Simulation summary

Task: estimate the LAK result for monoclinic Ge1 O7 Sn1 Y2 (space group Cm, no. 8) (-2.25% biaxial strain in the (010) plane) (remark: doubtful: it includes the strain energy of another functional's geometry).
Answer: strain energy 8.578 meV per atom

Task: estimate the PET-OMAD-S (machine-learned potential) result for tetragonal NaAlH₄ (-1.5% biaxial strain in the (001) plane).
Answer: strain energy 0.807 meV per atom and mean in-plane stress σ∥ (positive = tensile) -0.809 GPa

Q: What does DFT (PBE) give for a sheet of O1 Sn1 (+4% uniaxial strain along a shortest lattice vector)?
A: The strain energy is -0.704 meV per atom and the uniaxial stress (tension positive) is -0.143 N/m.

Q: What does r2SCAN meta-GGA give for TlSe-type InGaSe₂ (-1.5% biaxial strain in the (100) plane)?
A: The strain energy is 2.819 meV per atom and the mean in-plane stress σ∥ (positive = tensile) is -1.117 GPa.

Q: What does MACE-MPA-0 (machine-learned potential) give for beta-Sn₃N₄ (+0.75% uniaxial strain along [11-20])?
A: The strain energy is 0.324 meV per atom and the σ (uniaxial, tension positive) is 0.803 GPa.

Task: estimate the MACE-MPA-0 (machine-learned potential) result for BeZnSeTe (space group P3m1) (+3% biaxial strain in the (0001) plane, other dimensions held).
Answer: strain energy 16.76 meV per atom and mean in-plane stress σ∥ (positive = tensile) 3.639 GPa

Task: estimate the rVV10 result for Ge2Y2Te5 (space group P-3m1) (-1.5% biaxial strain in the (0001) plane).
Answer: strain energy 3.370 meV per atom and mean in-plane stress σ∥ (positive = tensile) -1.138 GPa

Q: What does DFT (PBEsol) give for monoclinic K3 Nb2 O9 Ta1 (space group Cm, no. 8) (+3% biaxial strain in the (001) plane, other dimensions held)?
A: The strain energy is 16.99 meV per atom and the mean in-plane stress σ∥ (positive = tensile) is 6.426 GPa.